* (V_N + F) near the interface of polar-oriented GaN with overlying Si₃N₄, interface 2 (Si₃N₄ on N-polar GaN(0001̄)), 6.0 Å into the GaN: r2SCAN (remark: one site in one model; not checked against measurements) binding energy (positive if bound) relative to interstitial F 4.9 Å into the GaN (Fermi level at the VBM of GaN) 5.71 eV, binding energy (positive if bound) relative to interstitial F 4.9 Å into the GaN (Fermi level at mid-gap of GaN) 4.26 eV, binding energy (positive if bound) relative to interstitial F 4.9 Å into the GaN (Fermi level at the CBM of GaN) 2.58 eV